Calculated properties

intermediate of the gas-phase ligand exchange Rh(MeCp)(chd) + Al(CH3)3 → Rh(CH3)(chd) + Al(MeCp)(CH3)2, singlet, with both the old and the new bonds; chd: 1,3-cyclohexadiene | r2SCAN-D4//ωB97X-D3(BJ) (remark: not checked against measurements) | enthalpy minus the summed enthalpies of the isolated reactants, all at 298 K 17.1 kJ/mol
entrance-channel complex of the gas-phase Zr(NH2)2F2 + NH3 → Zr(NH2)3F + HF protolysis, singlet | PW6B95-D3(BJ)//ωB97X-D3(BJ) (remark: not checked against measurements) | enthalpy minus the summed enthalpies of the isolated reactants, all at 298 K -67.6 kJ/mol
entrance-channel complex of the gas-phase Ga(CH3O)2(CH3) + CH3OH → Ga(CH3O)3 + CH4 protolysis, singlet | r2SCAN-D4//ωB97X-D3(BJ) (remark: not checked against measurements) | enthalpy minus the summed enthalpies of the isolated reactants, all at 298 K -68.0 kJ/mol
product complex of the gas-phase protolysis Mo(N(CH3)2)4 + (CH3)2NNH2 → Mo(CH3N(CH3)NH)(N(CH3)2)3 + HN(CH3)2, singlet | r2SCAN-D4//ωB97X-D3(BJ) (remark: not checked against measurements) | enthalpy minus the summed enthalpies of the isolated reactants, all at 298 K -48.7 kJ/mol
the reactant complex of the gas-phase ligand exchange InH(CH3)2 + BH3 → InH2(CH3) + BH2CH3, singlet | PBE0-D3(BJ)//ωB97X-D3(BJ) (remark: not checked against measurements) | enthalpy minus the summed enthalpies of the isolated reactants, all at 298 K -156.8 kJ/mol
the reactant complex of the gas-phase protolysis Sn(OH)Cl + H2O → Sn(OH)2 + HCl, singlet | PW6B95-D3(BJ)//ωB97X-D3(BJ) (remark: not checked against measurements) | enthalpy minus the summed enthalpies of the isolated reactants, all at 298 K -50.5 kJ/mol
reactant complex of the gas-phase abstraction Pt(CH3)3Cp + Cl → Pt(CH2)(CH3)2Cp + HCl, doublet | ωB97M-V//ωB97X-D3(BJ) (remark: not checked against measurements) | enthalpy minus the summed enthalpies of the isolated reactants, all at 298 K -110.8 kJ/mol
an intermediate of the gas-phase ligand exchange Rh(CH2CHCH2)(CO)2 + SiCl(CH3)3 → RhCl(CO)2 + Si(CH2CHCH2)(CH3)3, singlet, whose only reacting bonds are the old Rh-C and the new Rh-Cl | PBE0-D3(BJ)//ωB97X-D3(BJ) (remark: not checked against measurements) | enthalpy minus the summed enthalpies of the isolated reactants, all at 298 K 51.2 kJ/mol
the reactant complex of the gas-phase protolysis MoO2(acac)2 + N2H4 → MoO2(NH2NH)(acac) + Hacac, singlet; Hacac: acetylacetone (enol), acac: acetylacetonate | r2SCAN-D4//ωB97X-D3(BJ) (remark: not checked against measurements) | enthalpy minus the summed enthalpies of the isolated reactants, all at 298 K -34.6 kJ/mol
the reactant complex of the gas-phase protolysis Ir(acac)(CO)2 + (CH3)2NNH2 → Ir(CH3N(CH3)NH)(CO)2 + Hacac, singlet; Hacac: acetylacetone (enol), acac: acetylacetonate | ωB97M-V//ωB97X-D3(BJ) (remark: not checked against measurements) | enthalpy minus the summed enthalpies of the isolated reactants, all at 298 K -27.3 kJ/mol
the reactant complex of the gas-phase protolysis Ti(OH)2F2 + H2O → Ti(OH)3F + HF, singlet | PBE0-D3(BJ)//ωB97X-D3(BJ) (remark: not checked against measurements) | enthalpy minus the summed enthalpies of the isolated reactants, all at 298 K -36.5 kJ/mol
entrance-channel complex of the gas-phase NbCl5 + CH3SH → Nb(CH3S)Cl4 + HCl protolysis, singlet | PW6B95-D3(BJ)//ωB97X-D3(BJ) (remark: not checked against measurements) | enthalpy minus the summed enthalpies of the isolated reactants, all at 298 K -69.4 kJ/mol
Ti(CH3CH(CH3)O)4·HCOOH reactant complex preceding gas-phase protolysis to Ti(CH3CH(CH3)O)3(HCOO) + CH3CH(CH3)OH, singlet | ωB97M-V//ωB97X-D3(BJ) (remark: not checked against measurements) | enthalpy minus the summed enthalpies of the isolated reactants, all at 298 K -66.6 kJ/mol
reactant complex of the gas-phase ligand exchange Co(acac)2 + BCl3 → Co(acac)Cl + BCl2OC(CH3)(CHC(CH3)(O)), quartet; acac: acetylacetonate | PW6B95-D3(BJ)//ωB97X-D3(BJ) (remark: not checked against measurements) | enthalpy minus the summed enthalpies of the isolated reactants, all at 298 K -25.3 kJ/mol
entrance-channel complex of the gas-phase Hf(NH2)3F + NH3 → Hf(NH2)4 + HF protolysis, singlet | PBE0-D3(BJ)//ωB97X-D3(BJ) (remark: not checked against measurements) | enthalpy minus the summed enthalpies of the isolated reactants, all at 298 K -59.6 kJ/mol
the reactant complex of the gas-phase oxidative addition Ir(EtCp)(CO) + SiH2Cl2 → Ir(SiH2Cl)(EtCp)Cl(CO), triplet | r2SCAN-D4//ωB97X-D3(BJ) (remark: not checked against measurements; strong spin-orbit coupling is left out) | enthalpy minus the summed enthalpies of the isolated reactants, all at 298 K -31.5 kJ/mol
product complex of the gas-phase ligand exchange ZnCl2 + Al(N(CH3)2)3 → Zn(N(CH3)2)Cl + Al(N(CH3)2)2Cl, singlet | PW6B95-D3(BJ)//ωB97X-D3(BJ) (remark: not checked against measurements) | enthalpy minus the summed enthalpies of the isolated reactants, all at 298 K -189.9 kJ/mol
entrance-channel complex of the gas-phase SnCl2 + PH3 → Sn(PH2)Cl + HCl protolysis, singlet | r2SCAN-D4//ωB97X-D3(BJ) (remark: not checked against measurements) | enthalpy minus the summed enthalpies of the isolated reactants, all at 298 K -46.2 kJ/mol
entrance-channel complex of the gas-phase MoClF3 + HF → MoF4 + HCl protolysis, triplet | r2SCAN-D4//ωB97X-D3(BJ) (remark: not checked against measurements) | enthalpy minus the summed enthalpies of the isolated reactants, all at 298 K -39.2 kJ/mol
product complex of the gas-phase ligand exchange Ta(N(CH3)2)5 + Si2H6 → TaH(N(CH3)2)4 + CH3N(CH3)SiH2SiH3, singlet | PBE0-D3(BJ)//ωB97X-D3(BJ) (remark: not checked against measurements) | enthalpy minus the summed enthalpies of the isolated reactants, all at 298 K -1.7 kJ/mol
product complex of the gas-phase abstraction Ni(tmeda)Cl2 + F → Ni(CH3N(CH3)CH2CHN(CH3)CH3)Cl2 + HF, doublet; tmeda: tetramethylethylenediamine | PBE0-D3(BJ)//ωB97X-D3(BJ) (remark: not checked against measurements; spin-contaminated) | enthalpy minus the summed enthalpies of the isolated reactants, all at 298 K -250.8 kJ/mol
the reactant complex of the gas-phase insertion TaCl5 + SiHCl → Ta(SiHCl2)Cl4, singlet | ωB97M-V//ωB97X-D3(BJ) (remark: not checked against measurements) | enthalpy minus the summed enthalpies of the isolated reactants, all at 298 K -96.1 kJ/mol
initial complex formed between RhH(CO)3 and N2H4 in the gas phase before the oxidative-addition step that yields RhH(NH2)2(CO)3, singlet | PBE0-D3(BJ)//ωB97X-D3(BJ) (remark: not checked against measurements) | enthalpy minus the summed enthalpies of the isolated reactants, all at 298 K -50.5 kJ/mol
reactant complex of the gas-phase protolysis WHCp2Cl + HCl → WCp2Cl2 + H2, singlet | r2SCAN-D4//ωB97X-D3(BJ) (remark: not checked against measurements) | enthalpy minus the summed enthalpies of the isolated reactants, all at 298 K -35.7 kJ/mol
gas-phase WH(O)F3···AlH3 adduct formed prior to ligand exchange to WH2(O)F2 and AlH2F, singlet | PW6B95-D3(BJ)//ωB97X-D3(BJ) (remark: not checked against measurements) | enthalpy minus the summed enthalpies of the isolated reactants, all at 298 K -109.6 kJ/mol
the product complex of the gas-phase protolysis InHCl2 + H2 → InH2Cl + HCl, singlet | PW6B95-D3(BJ)//ωB97X-D3(BJ) (remark: not checked against measurements) | enthalpy minus the summed enthalpies of the isolated reactants, all at 298 K 71.3 kJ/mol
entrance-channel complex of the gas-phase NiCl2 + PH3 → Ni(PH2)Cl + HCl protolysis, triplet | PW6B95-D3(BJ)//ωB97X-D3(BJ) (remark: not checked against measurements) | enthalpy minus the summed enthalpies of the isolated reactants, all at 298 K -79.9 kJ/mol
gas-phase Ta(C2H5)F4···Zn(C2H5)2 adduct formed prior to ligand exchange to Ta(C2H5)2F3 and Zn(C2H5)F, singlet | ωB97M-V//ωB97X-D3(BJ) (remark: not checked against measurements) | enthalpy minus the summed enthalpies of the isolated reactants, all at 298 K -32.3 kJ/mol
the product complex of the gas-phase protolysis Ir(CH3O)2F4 + CH3OH → Ir(CH3O)3F3 + HF, quartet | PW6B95-D3(BJ)//ωB97X-D3(BJ) (remark: not checked against measurements; strong spin-orbit coupling is left out) | enthalpy minus the summed enthalpies of the isolated reactants, all at 298 K -65.8 kJ/mol